Q: What does LAK give for tetragonal ordered MgSn<sub>0.5</sub>Si<sub>0.5</sub>N<sub>2</sub> [I-42m] (+1% uniaxial strain along [001], other dimensions held)?
A: The energy relative to the unstrained structure is 0.599 meV atom⁻¹ and the uniaxial stress (+ tensile, − compressive) is 2.346 GPa.

Q: What does SevenNet-l3i5 (machine-learned potential) give for tetragonal GaZnCu<sub>2</sub>Te<sub>4</sub> [I-4] (-1% uniaxial strain along [100])?
A: The energy relative to the unstrained structure is 0.409 meV atom⁻¹ and the uniaxial stress (+ tensile, − compressive) is -0.462 GPa.

Task: estimate the PET-OMat-S (machine-learned potential) result for tetragonal Pt<sub>4</sub>MgCa<sub>2</sub>Ge<sub>3</sub> [P-4m2] (-3% biaxial strain in the (110) plane, other dimensions held).
Answer: energy relative to the unstrained structure 27.07 meV atom⁻¹ and mean in-plane stress (negative in compression) -8.129 GPa

Task: estimate the DFT-r2SCAN result for CaO (+2.4% uniaxial strain along [110], other dimensions held).
Answer: energy relative to the unstrained structure 5.330 meV atom⁻¹ and uniaxial stress (+ tensile, − compressive) 5.048 GPa